Computed values

| crystal | symmetry | method | electron MFP at room temperature from r²SCAN [nm] |
|---|---|---|---|
| tetragonal DyCuZnSi2 | I-4m2 | phonons alone in r2SCAN, at 300 K | 9.9 |
| orthorhombic Ti3BeB5 | Cmcm | phonons alone in r2SCAN, at 300 K | 17.1 |
| orthorhombic TiVPt4 | Pmmm | phonons alone in r2SCAN, at 300 K | 7.1 |